HSE06 on r2SCAN geometries predicts that a Ga atom (bonded to 4 O; 2.38 Å from the defect) at an O vacancy holding one H (charge -1; as H on metal; the missing O was bonded to 4 Ga; nearest metals Ga at 1.2 Å, Ga at 1.5 Å, Ga at 3.2 Å, Ga at 3.4 Å and Ga at 3.4 Å) in amorphous form of Ga<sub>2</sub>O<sub>3</sub> (remark: such values missed their lab check; a learned potential made the glass; metals trap two of the electrons, and in HSE06 such forms are almost never as stable as charge +1) has a ⁷¹Ga QCC (C_Q) of 19.0 MHz.

LAK on r2SCAN geometries gives a Ga atom (bonded to 4 O at 1.82 to 1.91 Å) in amorphous InGaZnO4 (cooled at 270 K/ps) (defect-free, quenched sample 1) (remark: such values missed their lab check; a learned potential made the glass) a ⁷¹Ga QCC (C_Q) of 18.4 MHz.

LAK on r2SCAN geometries predicts that a Ga atom (bonded to 5 O; 3.10 Å from the defect) at interstitial H (charge -1; as H on metal; nearest metals Ga at 1.5 Å, Ga at 2.7 Å, In at 2.8 Å, Ga at 3.0 Å and Ga at 3.0 Å) in amorphous In-Ga-Zn oxide (In:Ga:Zn = 1:2:1) (remark: such values missed their lab check; a learned potential made the glass; usually not the lowest form at this charge; includes a lasting rearrangement of the glass) has a ⁷¹Ga QCC (C_Q) of -8.7 MHz.

HSE06 on r2SCAN geometries predicts that a Ga atom (bonded to 5 O at 1.85 to 2.18 Å) in amorphous In-Ga mixed oxide with a molar In-to-Ga ratio of 1:1 (defect-free, melt-quenched sample 2) (remark: such values missed their lab check; a learned potential made the glass; the sign means little, as η is near 1) has a ⁷¹Ga QCC (C_Q) of -22.4 MHz.

HSE06 on r2SCAN geometries gives a Ga atom (bonded to 5 O at 1.82 to 2.25 Å) in amorphous multicomponent oxide with In, Ga and Zn cations in a mole ratio of 2:1:2 (defect-free, melt-quenched sample 2) (remark: such values missed their lab check; a learned potential made the glass) a ⁷¹Ga QCC (C_Q) of -17.1 MHz.

DFT (r2SCAN) predicts that a Ga atom (bonded to 4 O; 3.20 Å from the defect) at interstitial H (charge -1; as H on metal; nearest metals Zn at 1.7 Å, In at 2.0 Å, Zn at 2.4 Å, Ga at 3.2 Å and In at 3.2 Å) in amorphous multicomponent oxide with In, Ga and Zn cations in a mole ratio of 4:2:3 (remark: such values missed their lab check; a learned potential made the glass; usually not the lowest form at this charge) has a ⁷¹Ga QCC (C_Q) of 16.6 MHz and a quadrupolar asymmetry parameter η<sub>Q</sub> of 0.47.

LAK on r2SCAN geometries gives a Ga atom (bonded to 5 O at 1.88 to 2.09 Å) in amorphous In-Ga-Zn oxide (In:Ga:Zn = 2:2:1) (defect-free, quenched sample 2) (remark: such values missed their lab check; a learned potential made the glass) a ⁷¹Ga QCC (C_Q) of -11.7 MHz.

DFT (r2SCAN) gives a Ga atom (bonded to 4 O; 3.24 Å from the defect) at an O vacancy holding one H (charge -1; as H on metal; the missing O was bonded to 1 In, 1 Ga and 1 Zn; nearest metals Zn at 1.5 Å, Ga at 1.6 Å, In at 2.4 Å, Ga at 3.1 Å and Zn at 3.3 Å) in amorphous multicomponent oxide with In, Ga and Zn cations in a mole ratio of 1:3:2 (remark: such values missed their lab check; a learned potential made the glass; the structure isn't a minimum in HSE06; metals trap two of the electrons, and in HSE06 such forms are almost never as stable as charge +1) a ⁷¹Ga QCC (C_Q) of -19.8 MHz and a quadrupolar asymmetry parameter η<sub>Q</sub> of 0.71.